Calculated properties

We ran r2SCAN+rVV10 on one HCl molecule in amorphous Si4O5N2 (at one cell's bottleneck, in a ring of 7 Si, 1 N and 6 O atoms, centred 2.02 Å from the nearest atom of the undisturbed glass, closest contact H to O 2.05 Å) (remark: a learned potential made the glass; for the intact gas, which may also react with the glass) and found that its diffusion jump length λ is 7.2 Å, its largest net atomic displacement in the glass network on barrier crossing is 0.3 Å, its barrier height of that single hop above the higher of its two minima, at coarser numerical settings is 2.60 eV and its single-hop migration barrier from the deeper site (coarser settings) is 2.96 eV.
We ran PBE0-D3(BJ)/SMD//B3LYP-D4 on the aqueous cleavage of the Zn-O bond of Zn(OH)(H2O)2-OSn(OH)3 (a cluster model of an oxide of In, Ga, Zn or Sn, such as IGZO or ITO) by HF with H3O⁺ (3 further explicit waters, etchant at 1 mol/L, its parts already together, a path on which the metal first binds the new group) (remark: this method missed its lab check; the metal has fewer neighbors than in many solids, so may react far more easily than its film; the metal may hold too few waters; ωB97M-V's barriers on metals are below measured ones; forms with a further bridge, which can be much lower, were left out) and found that its largest free energy barrier at 25 °C measured from the reactants or any preceding minimum is 16.8 kJ mol⁻¹ and its common logarithm of the transition-state theory (TST) rate per bond per second with 1 molar pre-associated etchant at 25 °C is 9.9.
We ran DFT (r2SCAN) on C_{i} diffusion in rhombohedral LaAlO3 (path: the lowest for long-range travel within one plane, charge +4) (remark: rough, as the host's stress is far from linear; a rival form or path lies close; depends on the cell's size; not checked against measurements) and found that its activation volume for migration (positive when the barrier increases with pressure) is 3.7 Å3, its biaxial strain sensitivity of the activation energy for migration, (001) plane, tension positive is 130 meV/%, its min. dE_m/dε over orientations (uniaxial stress ∥ [100], tensile ε > 0) is -37 meV/% and its maximum strain derivative of the migration barrier over orientations, uniaxial stress along [100] (tensile strain positive) is 154 meV/%.
When the gas-phase reaction Ti(NMe2)3(NEt2) → Ti(NMe2)3 + NEt2 is calculated with a collision-limit estimate on CCSD(T)//PBE0-D3(BJ) (remark: not checked against measurements), the log10(k∞,max/s⁻¹) at 200 °C is -18.8, the log10(k∞,max/s⁻¹) at 300 °C is -12.1 and the log10(k∞,max/s⁻¹) at 400 °C is -7.3.
We ran r2SCAN+rVV10 on the reaction Si-H + H2 → Si-H + H2 of one molecule with one Si-H bond in amorphous SiC:H dielectric whose H atomic fraction is 42% (represented by Si40C44H60) (at one 1.5 Å bond picked as typical, with the attacked Si bonded to 1 H and 3 C, and the leaving H to 1 Si, in the product) (remark: the glass is a bond-switching model) and found that its Si–H distance (attacked atom to the molecule's attacking atom) is 1.50 Å.
We ran r2SCAN+rVV10 on wurtzite Al0.75Sc0.25N with Zn on 6.25% of the cation sites and compensating vacancies on 2.08% of the N sites (stress-free, one quasi-random Al33Sc12Zn3N47 cell, uniform polarization reversal through the layered hexagonal structure) and found that its volume per cation site (TS) is 21.75 Å3, its axial ratio c/a at the transition state is 1.297 and its calculated VBM–CBM gap (at the transition state) is 1.04 eV.
When a Hg-for-Si substitution in zinc-blende Si0.5Ge0.5 [F-43m] (ordered alloy, total magnetic moment 1 μB for q = -1 and 0 μB for q = -2) is calculated with HSE06 + one-dimensional multiphonon theory (remark: the carrier changes its orbital on the way; other routes probably dominate; such values missed their lab check badly, and real capture can be far faster), the direct multiphonon electron capture cross-section at room temperature, charge state -1 is 6.9e-21 cm², the direct multiphonon electron capture cross-section at 150 K, charge state -1 is 6e-23 cm², the direct multiphonon electron capture cross-section at 450 K, charge state -1 is 5.9e-20 cm², the electron trapping coefficient at room temperature via direct multiphonon emission, trap charge state -1 prior to capture is 1.4e-13 cm³/s and the Eσ for electron capture near 300 K, initial charge state q = -1 is 0.16 eV.
We ran B2GP-PLYP-D3(BJ)//ωB97X-D3(BJ) on the gas-phase ion-pair formation e⁻ + Si(OH)2(OMe)2 → Si(OH)2(OMe)⁺ + OCH3⁻ + e⁻ (remark: not checked against measurements) and found that its thermodynamic threshold energy at 0 K is 10.21 eV.
When the reaction GeH3* → GeH2* + H* (decomposition of an adsorbed fragment; the group's H moves to a surface Si atom that is three or more bonds from its site, and its Ge atom bonds to a surface Si atom that is bonded to its site) at the two atoms of one dimer (Si-GeH3 and Si-H) on otherwise clean Si(001)-2×1 at ε∥ = −1.5% (surface cell area 2.29 nm²) is calculated with r2SCAN+rVV10 (remark: a bare dimer is flat rather than buckled in some state; its electronic state is in doubt; other bonds change too), the zero-point correction to the activation barrier is -0.03 eV.
When an N vacancy near the interface of Si3N4 on Si(001) (2.4 Å into the amorphous Si3N4 from interface 1, at a site bonded to 3 Si) is calculated with TASK (remark: one site in one model; one charge is only metastable; the same calculation in HSE06 missed its lab check), the ε(0/-1) − E_VBM, Si is -0.20 eV.
When the gas-phase reaction SiH2Br2 → SiHBr2 + H is calculated with a collision-limit estimate on PBE0-D3(BJ) with Lindemann falloff (remark: not checked against measurements), the log k upper limit (base 10, k in s⁻¹) at 300 °C and 100 Pa N2 is -17.4.
We ran rev-vdW-DF2 on the elementary step PF2* + * → PF* + F* on Rh(211) (remark: not checked against measurements) and found that its ΔrE for separately adsorbed species is -0.81 eV.
We ran DFT (PBEsol) on N migration by the interstitial mechanism in Ta [Im-3m] (path: the lowest for long-range travel) (remark: this method missed its lab check) and found that its activation volume for migration (positive when the barrier increases with pressure) is 2.4 Å3, its biaxial strain sensitivity of the activation energy for migration, (110) plane, tension positive, signed minimum over orientations is -45 meV/%, its rate of change of the diffusion barrier with equibiaxial tensile strain in the (110) plane, highest value over orientations is 2 meV/%, its min. dE_m/dε over orientations (uniaxial stress ∥ [100], tensile ε > 0) is -29 meV/% and its maximum strain derivative of the migration barrier over orientations, uniaxial stress along [100] (tensile strain positive) is 34 meV/%.
When a 3-atom Ir cluster on chlorinated monoclinic HfO2(-111), with 2.3 terminal Cl and 6.9 bridging Cl per nm² (lowest energy found, reactions with the surface allowed) is calculated with rev-vdW-DF2 (remark: the same calculation in r2SCAN+rVV10 missed its lab check; an atom lies within the surface; it reacts with the surface, and a lower structure may well be missing), the energy gain per atom on clustering of isolated adatoms (positive if clustering is favorable) is 1.14 eV, the energy per metal atom referenced to the bulk phase of the metal is 2.25 eV and the binding energy per atom relative to free atoms (positive = bound) is 5.46 eV.
When the gas-phase dissociation RuCpCl(CO)⁻ → RuCl(CO)⁻ + Cp is calculated with ωB97M-V//ωB97X-D3(BJ) (remark: not checked against measurements), the dissociation energy (T = 0 K) is 3.37 eV.
We ran HISS on oxygen vacancy with incorporated sulfur near the interface between amorphous HfO2 and the amorphous In3GaZn2O8 beneath it (0.1 Å deep in a-HfO2, measured from interface 1) (remark: one site in one model; a lower structure may be missing; includes a wider rearrangement of the stack; not checked against measurements) and found that its passivation reaction energy (negative if exothermic) exchanging atoms with orthorhombic S8 (Fermi level at mid-gap of amorphous In3GaZn2O8) is 0.87 eV and its passivation reaction energy ΔE (reactant H2S, product H2, negative if exothermic), EF at amorphous In3GaZn2O8 midgap is 1.37 eV.
We ran r2SCAN+rVV10 on polar Pca2₁ HfO2 with cation-site fractions of 6.25% La and 3.12% W (no applied stress, one quasirandom Hf29La2WO64 supercell, single-domain homogeneous reversal by way of the T phase (P4_2/nmc)) and found that its average displacement of the anions with respect to the cations is 0.560 Å and its path-averaged dynamical charge of the anion is -1.95 e.
We ran r2SCAN+rVV10 on MoO2Cl2 adsorbed on a full inhibitor layer of ethanol (bound by EtOH → C2H5O* + ½ H2; 5.7 per nm²), less one molecule per cell, on Ru(0001) (clean surface) (1.57 nm² surface unit cell) (remark: it binds more strongly between the inhibitors; the adsorbed precursor is ionized, so this holds only at about one per cell) and found that its nearest-neighbor distance from the molecule's O to inhibitor H is 2.37 Å, its z(Mo, precursor) − z(top heavy atom, undisturbed layer) is 2.2 Å and its net QTAIM (Bader) charge of the adsorbed species is -0.43 e.
When polar Pca2₁ Hf0.5Zr0.5O2 with cation-site fractions of 6.25% Lu and 6.25% Ta (unstressed, a single quasi-random Hf14Zr14Lu2Ta2O64 supercell, uniform P reversal in which polar and spacer layers trade places) is calculated with r2SCAN+rVV10 (remark: not checked against measurements), the energy of the switched state relative to the initial state, with the dopant sites unchanged is -1.8 meV per formula unit and the c-axis spontaneous polarization, half the polarization change on switching is 53.7 μC/cm².
When a single gas-phase pair of neutral Cl and K atoms (energy: CM frame, scattering: classical, potential: repulsive part, state: lowest found) is calculated with scalar-relativistic ωB97M-V (remark: not checked against measurements), the elastic momentum-transfer cross section Qm at 100 eV is 3.54 Å², the elastic momentum-transfer cross section Qm at 300 eV is 2.02 Å², the elastic momentum-transfer cross section Qm at 1000 eV is 0.885 Å² and the elastic momentum-transfer cross section Qm at 3000 eV is 0.382 Å².
When the gas-phase ion-pair formation e⁻ + ZnCl(iPr-amd) → Zn(iPr-amd)⁺ + Cl⁻ + e⁻ (iPr-amd: N,N'-diisopropylacetamidinato) is calculated with r2SCAN-D4//ωB97X-D3(BJ) (remark: not checked against measurements), the thermodynamic threshold energy at 0 K is 7.54 eV.
We ran transition-state theory on RPBE with PBEsol's prefactor on Ir/Ir(110), single adatom (remark: the same calculation in r2SCAN+rVV10 missed its lab check on barriers) and found that its Γ_hop per path in the easiest direction at 25 °C is 0.00013 s⁻¹, its Γ_hop per path in the easiest direction at 100 °C is 0.21 s⁻¹, its Γ_hop per path in the easiest direction at 250 °C is 910 s⁻¹ and its Γ_hop per path in the easiest direction at 400 °C is 94000 s⁻¹.
When the C2H2 adsorbate on Mo(111) is calculated with detailed balance with unit sticking on optB88-vdW//rev-vdW-DF2 (remark: the same calculation in rev-vdW-DF2 missed its lab check on binding energies), the log10 of the thermal desorption rate constant k_des in s⁻¹ at 200 °C is -17.5, the log10 of the thermal desorption rate constant k_des in s⁻¹ at 300 °C is -11.5 and the log10 of the thermal desorption rate constant k_des in s⁻¹ at 400 °C is -7.3.
We ran transition-state theory with Eckart tunneling on PBE0-D3(BJ)//ωB97X-D3(BJ) on the gas-phase oxidative addition RhCp + Si2H6 → Rh(SiH3)2Cp (remark: the same calculation in ωB97M-V missed its lab check on rates; in ωB97M-V at 300 °C it's limited by collisions, so only an upper bound; needs a change of spin, so may be far slower; overstated, as the saddle lies below the reactants; may be far slower at low pressure; a path in another spin may be far faster) and found that its log10(k∞/cm³ molecule⁻¹ s⁻¹) at 100 °C on the triplet surface is -9.5, its log10(k∞/cm³ molecule⁻¹ s⁻¹) at 200 °C on the triplet surface is -9.4, its log10(k∞/cm³ molecule⁻¹ s⁻¹) at 300 °C on the triplet surface is -9.4 and its log10(k∞/cm³ molecule⁻¹ s⁻¹) at 400 °C on the triplet surface is -9.4.
When the reaction B-N + NH3 → B-NH2 + H-N of one molecule with one B-N bond in amorphous SiBCN with 8% H (modelled as Si28B24N54C8H10) (at one 1.45 Å bond picked as typical, with the attacked B bonded to 2 N and 1 C, and the leaving N to 1 B and 2 Si at angles of 104° and 116° to the bond, at the transition state) is calculated with r2SCAN+rVV10 (remark: the glass is a bond-switching model; the attacked bond doesn't fully break), the Bader charge on the attacked B atom is 2.02 e, the Bader charge q(N) of the leaving atom is -2.14 e, the q_Bader(N of the molecule) is -1.48 e and the Bader charge q(H) of the transferred atom is 0.50 e.
When a freestanding 0.6-nm-diameter nanowire oriented along the [110] direction of W [Im-3m] (periodic cell of 8 atoms, current parallel to the wire, at 300 K) is calculated with RPBE on rescaled r2SCAN geometries (remark: not checked against measurements), the ballistic conductance is 3.83 G₀, the area-normalized ballistic conductance is 1.03 ×10¹⁵ S/m², the ballistic conductance per unit area normalised by its bulk value is 1.25, the (σ/τ)/(σ/τ)_bulk at equal constant τ is 0.379 and the ratio of majority-spin to total ballistic conductance is 60 %.
We ran rev-vdW-DF2 on SiH3SiHSiH3/Mo3Si(110) (Si-terminated) (remark: this method missed its lab check; an adsorbate has partly split) and found that its formation energy w.r.t. SiH4(g) + H2(g) is -2.10 eV.
When the reaction vtms* → Si(CH3)3* + CH2CH* on Cu(111) (vtms: vinyltrimethylsilane, SiC5H12) is calculated with RPBE//rev-vdW-DF2, the ETS − E(gas-phase reactant) is 1.79 eV.
When the etch step (*N)3Si(NH2) + HF(g) + NH3(g) → (*N)3SiF + NH3(g) + NH3(g) (HF replacing NH2, with NH3 as the proton's relay) on amorphous Si3N4 functionalized with NH2 (4.3/nm²) and NH (4.3/nm²) (Si site with initial Si-N bond lengths of 1.73, 1.73, 1.79 and 1.79 Å, cleavage of the 1.73 Å bond, 1.16 nm² surface cell) is calculated with r2SCAN+rVV10 (remark: its edge-sharing tetrahedra may be unusually reactive; one patch of a glass that a learned potential made; one site of one small amorphous model; the surface is metastable, as it has a lower form), the highest occupied eigenvalue of the reacted slab, referenced to the vacuum level, with no gas-phase products present is -4.91 eV, the lowest unoccupied energy level of the slab relative to vacuum after the reaction step and removal of any gaseous product is -1.03 eV and the post-reaction outward dipole of the simulation cell minus that of the pre-reaction surface (any gas-phase product excluded) is -0.25 e Å.
When an In atom (neighbours O at 2.07, 2.10, 2.12, 2.22, 2.33 and 2.40 Å; nearest metal Ga at 2.98 Å; 5.49 Å from the defect) at an O vacancy (charge +1; the missing O was bonded to 2 In and 1 Ga; nearest metals In at 2.0 Å, In at 3.0 Å, Ga at 3.1 Å, Ga at 3.2 Å and Ga at 3.3 Å) in indium gallium oxide (amorphous, 1 In per 1 Ga) is calculated with HSE06 on r2SCAN geometries (remark: not checked against measurements; a learned potential made the glass; this method's Ga and In couplings were 30 to 70% too small in two measured radicals; the isotropic part lacks core polarization; this form is never the stable one in HSE06), the ¹¹⁵In Fermi contact hyperfine coupling is 51.7 MHz, the principal ¹¹⁵In hyperfine coupling constant of least magnitude is 50.0 MHz, the ¹¹⁵In A-tensor principal value (middle by absolute value) is 50.4 MHz and the principal hyperfine parameter Aii of ¹¹⁵In (largest in magnitude) is 54.8 MHz.
When perovskite-type CdSnO3 (orthorhombic Pnma crystal, free of mechanical stress) is calculated with DFT (PBEsol) (remark: not checked against measurements), the lowest optical phonon frequency at q = 0 (20-atom cell, no non-analytic correction) is 38 cm-1 and the maximum optical phonon frequency at Γ (20-atom cell, LO–TO splitting neglected) is 680 cm-1.
We ran ωB97M-V//r2SCAN+rVV10 on the reaction [C2H3O2]* + Ru(EtCp)2 → EtCp* + [C2H3O2]Ru(EtCp) (Ru(EtCp)2 = bis(ethylcyclopentadienyl)ruthenium) at a full inhibitor layer of acetic acid (bound by AcOH + OH* → C2H3O2* + H2O; 3.4 per nm²), less one molecule per cell, on a-SiO2 slab with 4.1 surface OH per nm² (1.45 nm² surface unit cell) (remark: not checked against measurements; one patch of a glass that a learned potential made; the slab has a lower form) and found that its reaction energy to the adsorbed products, relative to the separated reactants is 1.62 eV and its overall energy change of reaction from isolated reactants to isolated products is 2.90 eV.